Simulation summary

The silicon-vacancy pair (Si_Ga–Vac_P) in cubic GaP (charge +1, spin 1/2, about Cs symmetry, nucleus: Ga with 4 P at 2.35 to 2.39 Å, 3.91 Å from the atom with the most spin, mean of 2 alike) was studied in DD-PBE0 on HSE06 geometries (remark: this charge is never the stable one), where its local spin population from Voronoi analysis equals 0.023 electrons.
Lu on Hf's site next to Ta on Hf's site in monoclinic HfO2 (P21/c) (charge +1, spin 1/2, about C1 symmetry, nucleus: Ta with 7 O at 1.91 to 2.21 Å, part of the defect, 3.71 Å from the atom with the most spin) was studied in PBEsol on HSE06 geometries, where its local spin population from Voronoi analysis equals -0.002 electrons.
Within HSE06, the fluorine-hydrogen pair (F_O–H_i) in ZrSiO4 (I4_1/amd) (charge -1, spin 1/2, about C1 symmetry, nucleus: F with 1 Si at 1.96 Å, 1 H at 2.03 Å and 2 Zr at 2.25 to 2.30 Å, part of the defect, 2.3 Å from the atom with the most spin) is found to have a local spin population from Voronoi analysis of 0.022 electrons and a PAW-sphere p spin population of the atom of 0.001 electrons.
Within DD-PBE0 on HSE06 geometries, substitutional yttrium in α-Ge (at the measured lattice, charge 0, spin 1/2, about C3v symmetry, nucleus: Ge with 4 Ge at 2.45 to 2.48 Å, 4.35 Å from the atom with the most spin, mean of 3 alike) (remark: this charge is never the stable one; probably depends on the cell's size; sensitive to the k-mesh) is found to have a local spin population from Voronoi analysis of 0.025 electrons.
Within HSE06, the aluminum-selenium pair (Al_Si–Se_Si) in diamond cubic Si (charge 0, spin 1/2, about C3v symmetry, nucleus: Si with 4 Si at 2.35 to 2.36 Å, 5.81 Å from the atom with the most spin, mean of 6 alike) (remark: probably depends on the cell's size) is found to have a local spin population from Voronoi analysis of 0.008 electrons, a s-projected spin magnetization within the atom's PAW sphere of 0.002 electrons and a PAW-sphere p spin population of the atom of 0.002 electrons.
Within PBEsol on HSE06 geometries, the magnesium-silicon pair (Mg_Si–Si_N) in β-Si3N4 (charge 0, spin 1/2, on the N site with 3 Si at a mean 1.73 Å, about Cs symmetry, nucleus: Si with 3 N at 1.74 to 1.77 Å and 1 Mg at 2.45 Å, 3.11 Å from the atom with the most spin) is found to have a local spin population from Voronoi analysis of 0.246 electrons.
Scandium substituting for silicon complexed with vanadium substituting for silicon in 4H-SiC (4H polytype, charge -1, spin 1/2, on the quasi-cubic site of Si and the quasi-cubic site of Si, about C1 symmetry, nucleus: Si with 4 C at 1.82 to 1.89 Å, 3.14 Å from the atom with the most spin) was studied in PBEsol on HSE06 geometries, where its local spin population from Voronoi analysis equals 0.014 electrons.
Within HSE06, manganese substituting for silicon in zinc blende Si0.5Ge0.5 (F-43m) (an ordered alloy, charge +1, spin 1, about Td symmetry, nucleus: Si with 4 Ge at 2.40 Å, 5.55 Å from the atom with the most spin, mean of 6 alike) (remark: may be spin-contaminated) is found to have a local spin population from Voronoi analysis of -0.001 electrons.